C14Cl8S2 (No. 14) by SevenNet-l3i5+D3(BJ) (machine-learned potential) -> bulk elastic modulus 14 GPa
Rb2PdS2 (Cmc21) by DFT (PBEsol) -> bulk elastic modulus 35 GPa
LaNiO6Cl (No. 149) by DFT (PBEsol) (remark: not the ground state) -> bulk elastic modulus 146 GPa
LuHBrI (No. 164) by r²SCAN+D3(BJ) -> bulk elastic modulus 29 GPa
SrAu2GeS2Se2 (P1) by SevenNet-0 (machine-learned potential) (remark: doubtful: it relaxed to a cell whose proportions differ from the given one's by over 8%) -> bulk elastic modulus 7 GPa
ZnIn2PbAs4 (No. 121) by DFT (PBEsol) -> bulk elastic modulus 55 GPa
Y2PdAg (No. 225) by WC -> bulk elastic modulus 90 GPa
MoFeIr2 (No. 123) by MACE-MPA-0 (machine-learned potential) -> bulk elastic modulus 290 GPa